First-principles data

Task: estimate the HSE06@PBE result for an ultrathin sheet of monoclinic BiSbS3 (Cm) (1L nanosheet).
Answer: calculated bandgap 1.80 eV